Formula & Symmetry & Functional & Remark & ΔE_mix vs. Pmc21 Cu₂ZnSnS₄ and Pmc21 Ag₂ZnSnS₄ [meV/atom] \\
\hline
CuAgZnSnS4 & P21 & HSE & doubtful: it includes the strain energy of another functional's geometry & 2.873 \\